1. GaZnCuIr(100) surface (space group I-4m2), 9.5 Å thick film: PBEsol average DOS within approximately ±0.2 eV of the Fermi level 0.357 states/eV per atom
2. MnSnAgTe₃(001) surface (space group P2₁/m), 9.3 Å thick film: r2SCAN average DOS within approximately ±0.2 eV of the Fermi level 0.216 states/eV per atom, spin polarisation of the electronic states near the Fermi level 93.60 %, largest on-site spin moment 4.055 μ_B
3. Sn(110) surface (space group Pa-3), 8.5 Å thick film: r2SCAN average DOS within approximately ±0.2 eV of the Fermi level 0.454 states/eV per atom
4. Bi₅Ba(100) surface (space group Immm), 10.1 Å thick film: PBEsol (remark: doubtful) average DOS within approximately ±0.2 eV of the Fermi level 0.640 states/eV per atom
5. InTi₃N(100) surface (space group C2/m), 4.4 Å thick film: r2SCAN+SOC average DOS within approximately ±0.2 eV of the Fermi level 0.975 states/eV per atom
6. PdNi2Al3 (space group P4/mmm), (110) surface, 8.2 Å film: r2SCAN (remark: doubtful) average DOS within approximately ±0.2 eV of the Fermi level 0.432 states/eV per atom
7. Al₅Ag₄(100) surface (space group I4/mmm), 4.3 Å thick film: LDA (remark: doubtful) average DOS within approximately ±0.2 eV of the Fermi level 0.237 states/eV per atom
8. Pd₃AsSe(100) surface (space group C2/m), 15.3 Å thick film: r2SCAN+rVV10 average DOS within approximately ±0.2 eV of the Fermi level 0.492 states/eV per atom
9. CuNi₂(001) surface (space group I4₁/amd), 15.7 Å thick film: r2SCAN average DOS within approximately ±0.2 eV of the Fermi level 0.937 states/eV per atom, largest on-site spin moment 0.707 μ_B
10. La₃PSe₂(010) surface (space group C2/m), 19.1 Å thick film: mBEEF average DOS within approximately ±0.2 eV of the Fermi level 0.531 states/eV per atom
11. Sc2RuSn (space group P4/mmm), (110) surface, 9.1 Å film: HSE03 (remark: doubtful) average DOS within approximately ±0.2 eV of the Fermi level 0.627 states/eV per atom
12. La2Pd2Au3 (space group C2/m), (001) surface, 6.7 Å film: r2SCAN (remark: doubtful) average DOS within approximately ±0.2 eV of the Fermi level 0.771 states/eV per atom
13. PdNiZnIn (space group F-43m), (110) surface, 4.3 Å film: GAM average DOS within approximately ±0.2 eV of the Fermi level 0.535 states/eV per atom
14. cubic BiRb₃(110) surface (space group Fm-3m), 6.3 Å thick film: r2SCAN+SOC average DOS within approximately ±0.2 eV of the Fermi level 0.504 states/eV per atom
15. Ir₂CaSiGe(100) surface (space group P4/nmm), 4.1 Å thick film: r2SCAN average DOS within approximately ±0.2 eV of the Fermi level 0.478 states/eV per atom
16. AlGa₂Pd₂(10-10) surface (space group P-3m1), 11.0 Å thick film: PBEsol average DOS within approximately ±0.2 eV of the Fermi level 0.395 states/eV per atom